First-principles data

Formula & System & Theory & Remark & Barrier for a neighbouring Ru atom to hop in [eV] \\
\hline
Ru vacancy (V_Ru) in amorphous Ru$_{72}$B$_{28}$ & mean over sites & PBEsol on r²SCAN geometries & not checked against measurements; a learned potential made the glass; sites were chosen for an easy hop of the host's atom & 0.77 \\